First-principles data

With DFT-r2SCAN, we obtain for delafossite CuRhO₂ (temperature: 100) a r2SCAN Boltzmann-transport lattice thermal conductivity κl along the best-conducting direction at 100 K of 403.80 W/(m·K), an isotopically pure average lattice thermal conductivity at 100 K (r2SCAN, BTE) of 466.16 W/(m·K), a four-phonon scattering fraction for heat-carrying modes at 100 K from the Boltzmann transport equation with r2SCAN of 11.3 %, a MFP below which phonons contribute 50% of κ_lat at 100 K (r²SCAN, BTE) of 1848.9 nm, a κ_lat along the a axis at 100 K from the phonon Boltzmann equation in r2SCAN of 403.80 W/(m·K) and a κph(100 K) parallel to b from the Peierls–Boltzmann equation at the r²SCAN level of 403.80 W/(m·K).